Within transition-state theory on rev-vdW-DF2//r2SCAN+rVV10, the reaction Ru(chd)(CO)3 → Ru(chd)(CO)2* + CO (Ru(chd)(CO)3 = tricarbonyl(1,3-cyclohexadiene)ruthenium) at a full inhibitor layer of (dimethylamino)trimethylsilane (bound by SiMe3(NMe2) + H* → SiC3H9* + C2H7N; 2.8 per nm²), less one molecule per cell, on amorphous SiO2 surface bearing 4.1 OH groups per nm² (10 Pa gas pressure, 1.45 nm² cell) (remark: not checked against measurements; a product has no bond to the surface, and might desorb; one patch of a glass that a learned potential made; the slab has a lower form; with estimated vibrations) is found to have a log10(r_net / s⁻¹) per site at 150 °C, competing reactions neglected of -14.6, a log10(r_net / s⁻¹) per site at 250 °C, competing reactions neglected of -11.9 and a log10(r_net / s⁻¹) per site at 350 °C, competing reactions neglected of -10.1.
The reaction acetone → C3H5O* + H* (by C-H scission) on pristine Ru(0001) (surface cell area 1.01 nm²) was studied in r2SCAN+rVV10 (remark: not checked against measurements), where its reaction energy before product desorption, relative to the separated reactants, with the surface annealed equals -1.96 eV.
a free-standing (110) film of 8 cation layers cut from polar orthorhombic (Pca21) HfO2 (polar axis c, with 1 NH3 taken up on each face per 36 Å² cell) was studied in r2SCAN+rVV10 (remark: not checked against measurements), where its average cation Bader charge in cation layer 1 from the surface (averaged over both surfaces) equals 2.61 e, its average cation Bader charge in cation layer 2 from the surface (averaged over both surfaces) equals 2.66 e, its average cation Bader charge in cation layer 3 from the surface (averaged over both surfaces) equals 2.66 e and its average cation Bader charge in cation layer 4 from the surface (averaged over both surfaces) equals 2.66 e.
W(CO)6 on the Si(100)-(2×1):H surface, one H on every dimer atom (molecularly adsorbed at 0.85 per nm²) was studied in RPBE-D3//r2SCAN+rVV10 (remark: not checked against measurements), where its adsorption energy, negative when adsorption is favourable equals -0.41 eV.